First-principles data

DFT-PBEsol predicts that anatase TiO2:Sn (7 Sn_Ti per 8 f.u.) (single SQS, zero stress, space group P-42m) (remark: not checked against measurements) has an ω_min of the optical phonons at Γ (24-atom cell, nonanalytic term excluded) of 51 cm-1 and a highest Γ-point optical phonon frequency (24-atom cell, without LO-TO splitting) of 745 cm-1.
r2SCAN + transition-state theory gives oxygen vacancy in 3:2:1 amorphous In-Ga-Zn oxide (In:Ga:Zn cation ratio) (N = 174 atoms, sample 1) (remark: a learned potential made the glass; not checked against measurements) a lg(D / cm² s⁻¹) at 100 °C, Fermi level at E_C, with trapping at charge 0 of -16.9, a lg(D / cm² s⁻¹) at 200 °C, Fermi level at E_C, with trapping at charge 0 of -13.6, a lg(D / cm² s⁻¹) at 300 °C, Fermi level at E_C, with trapping at charge 0 of -11.5 and a lg(D / cm² s⁻¹) at 400 °C, Fermi level at E_C, with trapping at charge 0 of -10.0.
r2SCAN-D4//ωB97X-D3(BJ) gives dissociative electron attachment to gas-phase Mg(OH)2 producing Mg(OH)⁻ and OH (remark: not checked against measurements) a thermochemical onset at 0 K of 3.46 eV.
DFT-PBEsol predicts that α-PbO2-type TiO2 with 1 Sc and 1 P both substituting for Ti per 8 formula units (relaxed to zero stress, lowest-energy configuration sampled) (remark: the same calculation in r2SCAN+rVV10 missed its lab check; the α-PbO2-type cell is partly reconstructed; these methods wrongly put other TiO2 phases below rutile; the α-PbO2-type cell's phonons weren't tested) has an energy relative to rutile of -45.8 meV per formula unit.
r2SCAN+rVV10 gives Ag_3/(2×2)-O/Ru(0001) (θ_O = 0.25 ML, O at hcp sites) (lowest-energy 3D or upright configuration) (remark: the slab's magnetism may be an artefact) a shortest Ag-Ag internuclear distance in the cluster of 2.65 Å, a shortest interatomic distance to Ru in the surface of 2.74 Å, a Bader charge transfer from the cluster to the support (positive when the cluster loses electrons) of 0.25 e, a m_s of the cluster (Hirshfeld, net) of 0.0 μ_B and an adhesion energy of the cluster to the support, without cluster relaxation energy (positive = attractive) of 4.54 eV.
ωB97M-V/SMD//B3LYP-D4 predicts that the aqueous cleavage of the Si-O bond of Si(CH2NH2)(OH)2-OSiH3 (a cluster model of a low-k film or a silane's monolayer) by HF with H3O⁺ (3 further explicit waters, etchant at 1 mol/L, its parts already together, associative path) (remark: this method missed its lab check) has an electronic energy of the product complex relative to the isolated reactants of -150.1 kJ mol⁻¹.
PBE0-D3(BJ)//ωB97X-D3(BJ) predicts that the gas-phase ion-pair formation e⁻ + TMDSO → (CH3)2SiHOSiH(CH2)CH3⁺ (rearranged) + H⁻ + e⁻ (parent molecule: 1,1,3,3-tetramethyldisiloxane) (remark: not checked against measurements) has a thermochemical onset at 0 K of 9.09 eV.
DFT-r2SCAN gives an O atom (bonded to 1 In, 1 Ga and 2 Zn; 2.52 Å from the defect) at an O vacancy (charge 0; the missing O was bonded to 3 In and 1 Zn; nearest metals In at 1.3 Å, In at 2.1 Å, Zn at 2.2 Å, In at 2.9 Å and Ga at 3.0 Å) in InGaZnO4 in the amorphous state (remark: such values missed their lab check; a learned potential made the glass) a NQCC C_Q for ¹⁷O of -2.19 MHz and an EFG asymmetry parameter η of 0.84.
LC-ωPBE-D3(BJ)/SMD//B3LYP-D4 with no outer waters and a literature proton hydration energy gives the aqueous equilibrium [Sc(NH3)(H2O)7]³⁺ ⇌ [Sc(NH3)(OH)(H2O)4]²⁺ + 2 H2O + H⁺ (remark: the same calculation in ωB97M-V/SMD missed its lab check; the method's mean absolute error on like measurements is 4.1 log units) an acid dissociation exponent at 25 °C of -3.6.
RPBE on rescaled r2SCAN geometries gives an isolated [001] nanowire with a diameter of 0.63 nm, made of molybdenum disilicide (space group I4/mmm, no. 139) (18 atoms per unit cell, composition Mo6Si12) (remark: not checked against measurements) a per-atom excess energy E_exc vs. bulk (0 K) of 1.089 eV per atom and an excess energy normalized by the nominal surface area at 0 K of 2.01 J/m².
ωB97M-V//ωB97X-D3(BJ) gives the gas-phase dissociative ionization e⁻ + MnCpF → MnF + Cp⁺ + 2 e⁻ (remark: not checked against measurements) a thermochemical onset at 0 K of 11.67 eV.
HSE06 (partly with r2SCAN force constants) + T-matrix and Boltzmann transport predicts that an O substitutional on As in cubic boron arsenide (space group F-43m, no. 216) (charge state +1, off-center O, free-carrier scattering neglected) (remark: the same calculation in r2SCAN missed its lab check on dopants that give free carriers; rough, as it's largely extrapolated to long waves; from a small supercell, whose images affect the defect strongly) has a lattice thermal conductivity (LTC) with 1 × 10^21 defects/cm^3 at room temperature of 33.9 W/mK.